Simulation summary

When a C atom (bonded to 3 H and N; C-N 1.45 Å; one of 2 alike) of intact adsorbed Hf(NEtMe)4 on fluorinated monoclinic HfO2(-111), with 18.3 F per nm² (coverage 0.76 per nm²) is calculated with HSE06 ΔSCF on r²SCAN+rVV10 geometries (remark: its lab check passed, but had no case like this; the surface is metastable, as it has a lower form; a bond of the surface opens), the core-level C 1s binding energy (from the vacuum level of the adsorbate-free surface, calibrated to one measured line) is 292.00 eV.

When lithium at the zirconium position in ZrO2 (Pca2_1) is calculated with DFT-r2SCAN, the displacement of the Li atom from the lattice site (charge +2) is 0.56 Å and the displacement of the Li atom from the lattice site (charge +1) is 0.36 Å.

When the aqueous conversion of [Zr(C5H7O2)2(OH)2] (distorted octahedral, singlet, ligand bound by 4 carbonyl O) to [Zr(C5H7O2)2(OH)2(H2O)] (pentagonal bipyramidal, singlet, ligand bound by 4 carbonyl O) (balanced by liquid water; ligand, in any protonation state: acetylacetonate) is calculated with ωB97M-V/SMD//B3LYP-D4 with no outer waters (remark: not checked against measurements), the standard Gibbs energy change at 25 °C is 14.3 kJ/mol.

When the band of the antisymmetric B-H stretch of BH2 bonded to two Ge (one mode per cell) at the reacting site after the step B2H6(g) → BH3* + BH3(g) (at two bonded surface atoms (bare Ge and bare Ge)) on H-terminated Ge(110) (apart from the reaction site) (computational cell 1.4 nm² in area) is calculated with r²SCAN+rVV10 (remark: the product may have lower forms), the harmonic wavenumber is 2653 cm-1, the anharmonic wavenumber (Morse estimate) is 2551 cm-1 and the harmonic wavenumber with D in place of H is 1988 cm-1.

When a pair made of boron at the aluminum position and a nitrogen monovacancy in AlN (charge 0, spin 1/2, about Cs symmetry, nucleus: Al with 4 N at 1.88 to 1.91 Å, 2.87 Å from the atom with the most spin, mean of 2 alike, the higher in isotropic coupling's size of 2 such) is calculated with DFT-HSE06 (remark: the isotropic part lacks core polarization), the principal ²⁷Al hyperfine value (smallest in size) is 36.8 MHz, the principal ²⁷Al hyperfine value (middle in size) is 36.9 MHz and the principal ²⁷Al hyperfine value (largest in size) is 43.1 MHz.

When dissociation of adsorbed SiCl4 into adsorbed SiCl3 and adsorbed Cl on Ni-terminated δ-Ni2Si(100), axes ordered b < a < c, at a CO precoverage of 5.7 nm⁻² (slab area 1.05 × 10⁻¹⁴ cm² per cell) is calculated with optB88-vdW//rev-vdW-DF2 (remark: the same calculation in rev-vdW-DF2 missed its lab check on clean surfaces' barriers; the layer rearranges into a higher form than its reference, and a lower one may exist; it binds differently on the clean surface; the clean surface's value is doubtful), the energy of the transition state less that on the clean surface, both relative to the gas is 0.53 eV.

When an ordered monolayer of the phosphonic acid C6H7O3P (R-PO(OH)2 → RPO3* + H2, R = phenyl) on clean Ag(111) is calculated with rev-vdW-DF2 (remark: this kind of calculation missed its lab check), the packing density with the lowest energy per molecule (out of 3.47, 3.97 and 4.63) is 3.47 molecules/nm².

We ran r²SCAN ΔSCF on r²SCAN+rVV10 geometries on a Co atom (in C3CoO3; bonded to 3 C, and to 2 Si and Ti of the surface) of reacted Co(CO)3(NO) (split into C3CoO3 (on Si and Ti), N (on Si and Ti) and O (on Si and Ti)) on bare C54-TiSi2(001) (coverage 0.64 per nm²) (remark: its lab check passed, but had no case like this; the thin slab distorts; the surface is metastable, as it has a lower form; its calibration, in a metal, may not carry over; other products may be lower; less sure for a transition metal in a compound) and found that its core-level Co 2p3/2 binding energy (from the Fermi level, calibrated to one measured line) is 780.01 eV.

When *(CH3)2NNH2 → *CH3N(CH2)NH2 + *H on Mo(110) predosed with fluorine to 10.7 atoms nm⁻² (slab area 1.12 × 10⁻¹⁴ cm² per cell) is calculated with harmonic transition-state theory on optB88-vdW//rev-vdW-DF2 (remark: the same calculation in rev-vdW-DF2 missed its lab check on clean surfaces' barriers; the layer rearranges into a higher form than its reference, and a lower one may exist; the layer has a lower arrangement that the search missed; the barrier may be too high, as the path starts above the reactants' lowest state; may be too fast, as any rise to the separated fragments isn't counted), the log10 of the forward rate constant in s⁻¹ (200 °C) is 4.9, the log10 of the forward rate constant in s⁻¹ (300 °C) is 6.4 and the log10 of the forward rate constant in s⁻¹ (400 °C) is 7.3.

We ran DFT-HSE06 on interstitial hydrogen in amorphous Ga2O3 (remark: a learned potential made the glass; the activation energy is too high, to judge by measurements) and found that its standard deviation over samples of the long-range migration barrier from the deepest site (charge +1) is 0.19 eV.

When Pb on Cd's site in zinc-blende CdTe (F-43m) (net spin 1 μB at charge +1 and 0 μB at charge 0) is calculated with DFT-HSE06 (remark: such energies were too low in their lab check), the vertical emission energy if radiative (electron capture at charge +1) is 0.84 eV, the vertical photoionization energy (electron release from charge 0) is 1.26 eV, the vertical emission energy if radiative (hole capture at charge 0) is 0.25 eV and the vertical photoionization energy (hole release from charge +1) is 0.68 eV.

When the band of the C-H stretch of CH3 bonded to three Ru (one mode per cell) at the reacting site after the step AlMe2(OiPr) → AlMe(OiPr)* + Me* on clean Ru(0001) (computational cell 1.0 nm² in area) is calculated with rev-vdW-DF2 (remark: such values missed their lab check in r2SCAN+rVV10; the product may have lower forms), the harmonic wavenumber is 2749 cm-1.